Simulation summary

At the r²SCAN level, BiRuF6 (R-3) shows a formation energy of -2.16 eV per atom. According to r2SCAN+rVV10, dimolybdenum trisulfide (P21/m) has a net magnetic moment of 0.03 μB per atom.